First-principles data

trigonal Cr$_{6}$O (space group P$\bar{3}$1m)
functional: PET-OMat-S (machine-learned potential)
V/N: 17.9 Å³ per atom

rhombohedral LiRuC$_{2}$O$_{6}$ (space group R$\bar{3}$)
functional: r²SCAN
V/N: 9.2 Å³ per atom

CuVAl (space group I4mm)
functional: optB88-vdW
electronic density of states near the Fermi level (within about 0.2 eV): 0.544 states/eV per atom
Fermi velocity averaged over the Fermi surface: 3.295 10⁵ m/s

monoclinic C$_{6}$H$_{6}$INO (space group P2$_{1}$)
functional: r2SCAN+D3(BJ)
remark: doubtful
electron band mass: 4.97 mₑ

monoclinic LaInZnTeSe$_{2}$ (space group Pm)
functional: r2SCAN+rVV10
computed electronic band gap: 0.94 eV

triclinic ZnGa$_{2}$S$_{2}$TeSe (space group P1)
functional: PBEsol+U
electron band mass: 0.17 mₑ

Zr8Cr (space group I4/mmm)
functional: GGA-PBEsol
electronic density of states near the Fermi level (within about 0.2 eV): 1.466 states/eV per atom
shear modulus (VRH average): 26.68 GPa
Hill-averaged Young's modulus: 73.24 GPa
elastic modulus C$_{11}$: 114.6 GPa
elastic modulus C$_{12}$: 87.24 GPa
elastic modulus C$_{13}$: 79.13 GPa

trigonal Cu$_{7}$Si$_{2}$ (space group P$\bar{3}$m1)
functional: BEEF-vdW
electronic density of states near the Fermi level (within about 0.2 eV): 0.249 states/eV per atom

tetragonal Ti$_{3}$MoCo$_{2}$Cu$_{2}$ (space group P4mm)
functional: GGA-PBEsol
V/N: 13.2 Å³ per atom

ZrVMo2N4 (space group P2/m), P2/m order with 44% unlike pairs
functional: r²SCAN
electronic density of states near the Fermi level (within about 0.4 eV): 0.463 states/eV per atom

orthorhombic CaEuFe$_{4}$Si$_{4}$ (space group Cmmm), -1% (010) biaxial strain
functional: MACE-MPA-0 (machine-learned potential)
strain energy per atom: 1.682 meV/atom
mean biaxial stress (tension positive): -1.710 GPa

trigonal TaMoCN (space group P3m1), P3m1-type order, 19% pairs of dissimilar atoms
functional: r2SCAN-L
electronic density of states near the Fermi level (within about 0.4 eV): 0.401 states/eV per atom

monoclinic C$_{6}$H$_{10}$S$_{6}$ (space group C2), P = 6 GPa
functional: rVV10
V/N: 10.4 Å³ per atom

tetragonal magnesium acetylide (MgC$_{2}$) (space group P4$_{2}$/mnm), +0.75% (110) biaxial strain
functional: AM05
computed electronic band gap: 2.51 eV

wurtzite manganese sulfide, P = 4.5 GPa
functional: PBEsol+SOC
remark: not the ground state
electronic density of states near the Fermi level (within about 0.2 eV): 0.805 states/eV per atom
maximum site-projected spin moment: 4.026 μ_B
largest orbital moment magnitude on any atom: 0.014 μ_B
observed: MnS (wurtzite, P63mc) at ambient pressure: ordered moment 5 μB (for Mn)

monoclinic CoPd$_{5}$C$_{2}$ (space group C2)
functional: HSE
electronic density of states near the Fermi level (within about 0.2 eV): 0.334 states/eV per atom